Task: estimate the DFT-r2SCAN result for Co2Ni5Si in P4/mmm.
Answer: G-modulus 100 GPa and Young modulus 262 GPa

Q: What does r2SCAN+rVV10 give for RbK2VSe3S in Pnma, #62?
A: The G-modulus is 12 GPa and the Young modulus is 29 GPa.

Q: What does DFT-r2SCAN give for CsLi2Pt6In9 in P4/nmm, #129?
A: The G-modulus is 22 GPa and the Young modulus is 58 GPa.

Task: estimate the DFT-r2SCAN result for Y3O2 in Immm.
Answer: G-modulus 59 GPa and Young modulus 151 GPa

Task: estimate the DFT-r2SCAN result for 4H-BaRuO3 in P63/mmc, #194.
Answer: G-modulus 61 GPa and Young modulus 155 GPa

Task: estimate the r2SCAN+rVV10 result for W19S36 in R3, #146.
Answer: G-modulus 39 GPa and Young modulus 96 GPa

Task: estimate the DFT-r2SCAN result for Sc4C2SBr in R-3m, #166.
Answer: G-modulus 72 GPa and Young modulus 177 GPa

Q: What does DFT-r2SCAN give for AlB2-type U2Ti?
A: The G-modulus is 138 GPa and the Young modulus is 311 GPa.